First-principles data

Q: What does r²SCAN on HSE06 geometries give for an interstitial Mo atom (Moᵢ) in 4H-silicon carbide (space group P6₃mc) (4H polytype, charge +2, spin 1, about Cs symmetry, nucleus: C with 4 Si at 1.85 to 2.04 Å and 1 Mo at 2.17 Å, 2.17 Å from the atom with the most spin, mean of 2 alike) (remark: the ground state is unsure; in a test radical the isotropic part was over 25% off the all-electron value)?
A: The isotropic ¹³C hyperfine coupling constant is 4.91 MHz and the ¹³C anisotropic hyperfine parameter b (A∥ = a + 2b) is 4.65 MHz.

Task: estimate the DFT-HSE06 result for Ti on a lattice site (Ti_C) in cubic diamond (carbon) (charge +1, spin 1/2, about C1 symmetry, nucleus: C with 4 C at 1.52 to 1.55 Å, 3.86 Å from the atom with the most spin, the lower in isotropic coupling's size of 2 such).
Answer: isotropic ¹³C hyperfine coupling constant 15.0 MHz, ¹³C anisotropic hyperfine parameter b (A∥ = a + 2b) 4.16 MHz, spin density integrated over the atom's Voronoi cell 0.029 electrons, s-projected spin magnetization within the atom's PAW sphere 0.003 electrons and p contribution to the site's PAW-sphere spin magnetisation 0.020 electrons